Simulation summary

Si$_3$N$_4$/Al$_{0.25}$Ga$_{0.75}$N (polar faces), N vacancy (charge +3; 4.0 Å into the amorphous Si3N4 from the interface at the N face (000-1) of Al0.25Ga0.75N; nearest its centre are Si at 1.7 Å, N at 1.7 Å and N at 2.1 Å) in a stack by PBEsol on HSE06 geometries (remark: atoms' shifts narrowly missed their lab check; one small model of the interface) -> defect-induced initial-state N 1s binding-energy shift for one atom 3.1 Å from the defect center (higher-valued of 2 site types at that distance) 1.25 eV, defect-induced Si 2p BE shift without final-state effects (one atom 3.1 Å from the defect center, lower signed value of the 2 site types there) 0.81 eV, defect-induced initial-state Si 2p binding-energy shift for one atom 3.1 Å from the defect center (higher-valued of 2 site types at that distance) 1.27 eV, Si 2p ΔBE due to the defect (initial state, single atom, r = 3.4 Å from the defect centre) 1.69 eV